Formula & Symmetry & Case & Functional & Remark & Result \\
\hline
P42/nmc tetragonal Hf$_{0.5}$Zr$_{0.5}$O$_{2}$ containing 3.12% carbon on the metal sites & - & stress-free, one quasi-random Zr16Hf15CO64 cell & r2SCAN+rVV10 & the tetragonal cell is distorted, and is tetragonal only on average & density 8.004 g/cm³; effective polar phonon frequency 242 cm-1 \\
AlN (wurtzite), La content 16.7% of cation sites & - & stress-free, one quasi-random Al40La8N48 cell & r2SCAN+rVV10 & - & density 4.183 g/cm³; effective polar phonon frequency (perpendicular to c) 522 cm-1; effective polar phonon frequency (along c) 479 cm-1 \\
polar orthorhombic (Pca21) HfO$_{2}$ & - & (011) film at -3% biaxial strain & r2SCAN+rVV10 & - & density 10.908 g/cm³; effective polar phonon frequency 328 cm-1 \\
solid Ti(C5Me5)2(OtBu) & - & molecular crystal, space group P21/c, 4 formula units per primitive cell & rev-vdW-DF2 & - & density 1.177 g/cm³; lattice constant along the unique axis 10.822 Å \\
amorphous NbN & - & without spin & RPBE on rescaled r2SCAN cells & not checked against measurements; a learned potential made the glass & density 7.30 g/cm³ \\
solid Ga2(C4H7O2)2(Et)4 (C4H7O2 has SMILES CC(=O)C(C)[O-]) & - & molecular crystal, space group P-1, 2 formula units per primitive cell, hypothetical packing copied from the Al analogue, an ordered model of a disordered crystal & rev-vdW-DF2 & - & density 1.388 g/cm³ \\
polar Pca2₁ phase of ZrO$_{2}$ with 12.5 cat.% Te & - & stress-free, one quasi-random Zr28Te4O64 cell & r2SCAN+rVV10 & - & density 6.146 g/cm³; effective polar phonon frequency 281 cm-1 \\
wurtzite AlN co-doped with Be on 2.08% of cation sites and O on 2.08% of anion sites & - & stress-free, one quasi-random Al47BeN47O cell & r2SCAN+rVV10 & - & density 3.269 g/cm³; effective polar phonon frequency (perpendicular to c) 675 cm-1; effective polar phonon frequency (along c) 623 cm-1 \\
AlN (wurtzite), Ga content 16.7% of cation sites & - & stress-free, one quasi-random Al40Ga8N48 cell & r2SCAN+rVV10 & - & density 3.794 g/cm³; effective polar phonon frequency (perpendicular to c) 657 cm-1; effective polar phonon frequency (along c) 609 cm-1 \\
Pca2₁ HfO$_{2}$ with 12.5% Al on cation sites, compensated by vacancies on 3.12% of O sites & - & (111) film at 0% biaxial strain, one quasi-random Hf28Al4O62 cell & r2SCAN+rVV10 & a more distorted form of the stress-free polar phase is lower & density 9.680 g/cm³; effective polar phonon frequency 286 cm-1 \\
Ta$_{2}$N (ditantalum nitride) & P-3m1 & randomly placed Si atoms on Ta sites, 3.0 per 100 lattice sites, or 5% of the Ta sites & GGA-PBEsol & many defects may have changed form on relaxing & density 15.3 g/cm³; volume change from the perfect crystal with as many sites (uncertain by 0.5 points or more) -0.6 % \\
polar orthorhombic (Pca21) ZrO2 with Gd on 12.5% of the cation sites and compensating vacancies on 3.12% of the O sites & - & stress-free, one quasi-random Zr28Gd4O62 cell & r2SCAN+rVV10 & a more distorted form of the stress-free polar phase is lower & density 6.202 g/cm³; effective polar phonon frequency 280 cm-1 \\
tetragonal (P42/nmc) Hf0.5Zr0.5O2 with Tb on 12.5% of the cation sites and compensating vacancies on 3.12% of the O sites & - & stress-free, one quasi-random Hf14Zr14Tb4O62 cell & r2SCAN+rVV10 & the tetragonal cell is distorted, and is tetragonal only on average; nearer to cubic than to tetragonal & density 8.310 g/cm³; effective polar phonon frequency 254 cm-1 \\
amorphous SiOₓ with x = 1.5 & - & - & r2SCAN+rVV10 & the glass is a bond-switching model & density 2.22 g/cm³ \\
ZrO$_{2}$ in the tetragonal P42/nmc phase with 6.25% scandium and 6.25% vanadium substitution on the cation sublattice & - & stress-free, one quasi-random Zr28Sc2V2O64 cell & r2SCAN+rVV10 & - & density 5.831 g/cm³ \\
monoclinic (P21/c) ZrO2 with Sc on 6.25% of the cation sites, compensating vacancies on 1.56% of the O sites and uncompensated vacancies on 3.12% of the O sites & - & stress-free, one quasi-random Zr30Sc2O61 cell & r2SCAN+rVV10 & - & density 5.646 g/cm³; effective polar phonon frequency 354 cm-1 \\
ZnO (wurtzite), Sr content 25% of cation sites & - & stress-free, one quasi-random Zn36Sr12O48 cell & r2SCAN+rVV10 & - & density 5.407 g/cm³; effective polar phonon frequency (perpendicular to c) 338 cm-1; effective polar phonon frequency (along c) 311 cm-1 \\
tetragonal (P42/nmc) HfO2 with Gd on 12.5% of the cation sites and compensating vacancies on 3.12% of the O sites & - & clamped to the polar phase's (001) plane at -2% biaxial strain, in its own lowest orientation, one quasi-random Hf28Gd4O62 cell & r2SCAN+rVV10 & the tetragonal cell is distorted, and is tetragonal only on average & density 10.378 g/cm³; effective polar phonon frequency 253 cm-1 \\
wurtzite AlN co-doped with Sr (12.5% of cation sites) and Ge (12.5% of cation sites) & - & stress-free, one quasi-random Al36Sr6Ge6N48 cell & r2SCAN+rVV10 & - & density 3.918 g/cm³; effective polar phonon frequency (perpendicular to c) 569 cm-1; effective polar phonon frequency (along c) 534 cm-1 \\
TiSi2 & Fddd & randomly placed interstitial C atoms, 2.9 per 100 lattice sites & GGA-PBEsol & - & density 4.19 g/cm³; volume change from the perfect crystal with as many sites (uncertain by 0.5 points or more) 0.7 % \\
polar Pca2₁ phase of HfO$_{2}$ with 3.12 cat.% C & - & stress-free, one quasi-random Hf31CO64 cell & r2SCAN+rVV10 & - & density 10.286 g/cm³; effective polar phonon frequency 316 cm-1 \\
W$_{2}$N (ditungsten nitride) & I4$_{1}$/amd & randomly placed Al atoms on W sites, 3.1 per 100 lattice sites, or 5% of the W sites & GGA-PBEsol & - & density 17.2 g/cm³; volume change from the perfect crystal with as many sites (uncertain by 0.5 points or more) -0.3 % \\
TiAl & P4/mmm & antisite disorder, long-range order parameter 0.75, where 1 is ordered and 0 random & GGA-PBEsol & - & density 3.91 g/cm³; volume change from the perfect crystal with as many sites (uncertain by 0.5 points or more) 0.7 % \\
HfO$_{2}$ in the tetragonal P42/nmc phase with 3.12% indium and 3.12% tantalum substitution on the cation sublattice & - & stress-free, one quasi-random Hf30InTaO64 cell & r2SCAN+rVV10 & - & density 10.468 g/cm³ \\
Pca2₁ Hf$_{0.5}$Zr$_{0.5}$O$_{2}$ with 6.25% Sr on cation sites, compensated by vacancies on 3.12% of O sites & - & (001) film at 0% biaxial strain, one quasi-random Hf15Zr15Sr2O62 cell & r2SCAN+rVV10 & - & density 7.952 g/cm³; effective polar phonon frequency 297 cm-1 \\
tetragonal (P42/nmc) ZrO2 with Sc on 6.25% of the cation sites and compensating vacancies on 1.56% of the O sites & - & clamped to the polar phase's (001) plane at +1% biaxial strain, in its own lowest orientation, one quasi-random Zr30Sc2O63 cell & r2SCAN+rVV10 & - & density 5.802 g/cm³; effective polar phonon frequency 175 cm-1 \\
Mo2N & I41/amd & randomly placed Cl atoms on N sites, 6.2 per 100 lattice sites, or 19% of the N sites & GGA-PBEsol & the perfect host distorts too; even the perfect host changes shape in PBEsol, so it may not keep this structure; a cell changed shape, which a film might not allow; not fully relaxed & density 9.28 g/cm³; volume change from the perfect crystal with as many sites (uncertain by 0.5 points or more) 5.3 % \\
solid Ru(C12H12) (C12H12 has SMILES c1c[cH-]c(CCc2ccc[cH-]2)c1) & - & molecular crystal, space group Pbca, 8 formula units per primitive cell, hypothetical packing copied from the Fe analogue & rev-vdW-DF2 & - & density 1.865 g/cm³; shortest lattice constant 7.594 Å; middle lattice constant 12.322 Å; longest lattice constant 19.588 Å \\
CoSi (cobalt monosilicide) & P2$_{1}$3 & randomly placed Si atoms on Co sites, 3.1 per 100 lattice sites, or 6% of the Co sites & GGA-PBEsol & - & density 6.58 g/cm³; volume change from the perfect crystal with as many sites (uncertain by 0.5 points or more) 1.8 % \\
Ca-substituted m-phase Hf$_{0.5}$Zr$_{0.5}$O$_{2}$ (P21/c) with a Ca cation fraction of 3.12% and a compensating O-vacancy fraction of 1.56% & - & clamped to the polar phase's (001) plane at +3% biaxial strain, in its own lowest orientation, one quasi-random Zr16Hf15CaO63 cell & r2SCAN+rVV10 & - & density 7.605 g/cm³; effective polar phonon frequency 337 cm-1 \\
Ru$_{2}$Al$_{3}$ & I4/mmm & randomly placed Al atoms on Ru sites, 6.0 per 100 lattice sites, or 15% of the Ru sites & GGA-PBEsol & - & density 6.29 g/cm³; volume change from the perfect crystal with as many sites (uncertain by 0.5 points or more) 2.2 % \\
ZrO$_{2}$ in the monoclinic P21/c phase with Si on 6.25% of cation sites, the dopants occupying adjacent cation planes in turn, planes perpendicular to the polar-phase b axis & - & stress-free, Zr30Si2O64 cell & r2SCAN+rVV10 & the monoclinic phase is strongly distorted & density 5.694 g/cm³; effective polar phonon frequency 356 cm-1 \\